Simulation summary

Cd2HgS3 (space group P3m1), (11-20) surface, 6.2 Å film
functional: PBEsol+D3(BJ)
EA: 3.92 eV

CaNi3CuB (space group P6/mmm)
functional: MS-B86bl
density of electronic states g(E) within roughly 0.4 eV on either side of the Fermi level: 0.376 states/eV per atom

ZrNb₃O₆ (space group #148), Mo substitutional on Nb (Mo(Nb)), substitution level 1/12
functional: DFT-PBEsol
computed HOMO-LUMO energy gap ΔE_HL: 0.193 eV

CuHgSeBr (space group #51), Cd substitutional on Hg (Cd(Hg)) (site 2 of 2), substitution level 1/8
functional: DFT-HSE06
computed max. energy gap near E_F: 1.642 eV
computed HOMO-LUMO energy gap ΔE_HL: 1.642 eV

Hf₃ZrIn₃ (space group #176), neutral interstitial B atom (Bᵢ), 28-atom host supercell, chemical potentials taken from the elemental phases
functional: PET-MAD-S 1.6 (machine-learned potential)
E_form: -1.17 eV

Nb₈RuAl₃C₄ (space group #44), Ta substitutional on Nb (Ta(Nb)) (site 3 of 4), dopant: Ta, 12.5%
functional: DFT-PBEsol
density of electronic states g(E) within roughly 0.4 eV on either side of the Fermi level: 0.415 states/eV per atom

Ca₂Sn₂AsP (space group #99), (110) slab, 11.8 Å slab
functional: DFT-PBEsol
workfunction: 3.91 eV

double perovskite Sr₂AlNbO₆, Co substitutional on Nb (Co(Nb)), substitution level 1/4
functional: DFT-HSE06
computed max. energy gap near E_F: 1.331 eV
computed HOMO-LUMO energy gap ΔE_HL: 1.279 eV
total spin magnetic moment of the cell: 2 Bohr magnetons
largest single-site spin moment (m_max): 1.865 Bohr magnetons

Cu7Ge (space group Fm-3m)
functional: DFT-r2SCAN
remark: doubtful
density of electronic states g(E) within roughly 0.4 eV on either side of the Fermi level: 0.292 states/eV per atom

K₂NiO₂ (space group #139), (110) slab, 5.5 Å slab
functional: DFT-PBEsol
surface energy per unit area: 0.21 J/m^2

MoCoGe₄ (space group #26)
functional: HISS
density of electronic states g(E) within roughly 0.4 eV on either side of the Fermi level: 0.245 states/eV per atom

stannite Cu₂ZnGeS₄ (space group #121), vanadium substitutional on Ge, substitution level 1/4
functional: r2SCAN+rVV10
total spin magnetic moment of the cell: 1 Bohr magnetons
largest single-site spin moment (m_max): 1.230 Bohr magnetons

HfRh₂Zn (space group #123), neutral interstitial C atom (Cᵢ), 32 atoms per supercell
functional: r2SCAN+SOC
density of electronic states g(E) within roughly 0.4 eV on either side of the Fermi level: 0.271 states/eV per atom

Cd2OS (space group Cm)
functional: r2SCAN0
computed max. energy gap near E_F: 2.149 eV
computed HOMO-LUMO energy gap ΔE_HL: 2.149 eV

Ca₂MgHf₉N₃ (space group #164)
functional: SevenNet-0 (machine-learned potential)
bulk elastic modulus: 155 GPa

MgInGaO₄ (space group #74), Ge substitutional on In (Ge(In)), substitution level 1/4
functional: vdW-DF3-opt1
remark: doubtful: it includes the strain energy of another functional's geometry
substitution energy: 0.98 eV